First-principles data

Compound & Space group & System & Functional & Remark & Result \\
\hline
CNH2 adsorbed on the Si-terminated (10-11) surface of hexagonal MoSi2 & - & - & rev-vdW-DF2 & this method missed its lab check & reaction energy to form it from the gases CH4, NH3 and H2 1.34 eV \\
an interstitial H2 molecule in amorphous In-Ga-Zn oxide (In:Ga:Zn = 1:1:4) & - & Fermi level at the conduction band minimum, against H2 gas & DD-PBE0 & a learned potential made the glass; not checked against measurements & standard deviation of the formation energy of intact H2 over void-adjacent sites in charge state 0 0.13 eV \\
surface reaction CH3CH2NHCH3_ads → CH3NHCH2CH2_ads + H_ads on NiSi(111), Ni/Si termination & - & - & RPBE//rev-vdW-DF2 & - & barrier height from the adsorbed reactant to the transition state 1.62 eV; energy of the activated complex relative to the reactant in the gas phase 0.95 eV \\
MoOI4/Mo5Si3(110) (Si-terminated) & - & - & RPBE//rev-vdW-DF2 & the same calculation in rev-vdW-DF2 missed its lab check on binding energies; some starts fell apart, so it may be short-lived & harmonic ΔG_ads at 200 °C, 10 Pa -0.81 eV; harmonic ΔG_ads at 300 °C, 10 Pa -0.50 eV; harmonic ΔG_ads at 400 °C, 10 Pa -0.19 eV \\
bare amorphous InGaZnO4 & - & surface O atom (bonded to 3 Ga; 2.8 Å below the surface's top heavy atom) & r2SCAN on r2SCAN+rVV10 geometries & one small patch, and a learned potential made the glass & Bader atomic charge q(O) in the electronic ground state -1.31 e; Bader charge of O with the core hole (hole charge included) -0.80 e \\
zinc-blende InP & F-43m & interstitial In, charge +2, spin 1/2, about Td symmetry, nucleus: P with 4 In at 2.55 Å, 10.55 Å from the atom with the most spin, mean of 12 alike & HSE06 & the isotropic part lacks core polarization & ³¹P principal hyperfine coupling constant (smallest in magnitude) 6.15 MHz; intermediate-magnitude principal value of the ³¹P hyperfine tensor 6.34 MHz; ³¹P HFC A_zz (principal value of largest magnitude) 8.88 MHz \\
adsorbate-free Si(100) with buckled Si-Si dimers in a p(2×2) arrangement & - & Br atom (in Br3Ti; bonded to Ti) of reacted TiBr4 (split into Br3Ti (on Si) and Br (on Si)), 0.85 nm⁻² coverage & PBEsol ΔSCF on r2SCAN+rVV10 geometries & not checked against measurements; other products may be lower; less sure, as electrons probably drifted into a level that the hole pulls down & Br 3d5/2 core-level shift (CLS) from the line of Br bound to Ti in gas-phase TiBr4 -2.13 eV \\
gas-phase dissociation nPr → CH3CH2CH + H & - & parent molecule: propyl radical & PBE0-D3(BJ)//ωB97X-D3(BJ) & not checked against measurements; a ground state's spin is unsure & bond dissociation energy D_0 4.50 eV \\